DFT results

According to r2SCAN molecular dynamics, one impact of a neutral 25 eV Ar atom on β-Si3N4 (0001) with 6.0 NH2 and 6.0 NH per square nanometre, in which 6.0 NH2 per square nanometre have been exchanged for Cl (incident along the normal, on a line that passes 0.08 Å from H 0.7 Å above the top and 0.49 Å from N 0.1 Å below the top, slab at 0 K, depths below the host's highest atom, negative above it) (remark: one trajectory, not a mean) has an instantaneous projectile kinetic energy (t = 1.2 fs) of 25.02 eV, an instantaneous projectile kinetic energy (t = 7.1 fs) of 24.95 eV, an instantaneous projectile kinetic energy (t = 13 fs) of 24.55 eV, an instantaneous projectile kinetic energy (t = 19 fs) of 23.28 eV, an instantaneous projectile kinetic energy (t = 25.1 fs) of 19.78 eV and an instantaneous projectile kinetic energy (t = 32.7 fs) of 11.05 eV.